First-principles data

InGa4BAs6 (P-4m2) by HSE06 → calculated largest Eg near the Fermi energy 0.953 eV, calculated electronic gap between occupied and empty levels 0.953 eV
α-molybdenum diboride, Pd_Mo center, with 12.5% palladium by r2SCAN → lattice constant a 3.069 Å, lattice parameter c 3.285 Å, ⟨d⟩ from the doped site to its 12 NNs 2.472 Å, ΔV_atom/V_atom 2.242 %
CaPt2AlSi (P4/nmm), (100) surface, 4.1 Å film by optB88-vdW (remark: doubtful) → density of states within about 0.2 eV of the Fermi energy 0.421 states/eV per atom
MoVPt2Se8 (P2), neutral Va_Pt center (site 1 of 2), 24 atoms per supercell by HSE06 → total spin moment per cell 0.000 Bohr magnetons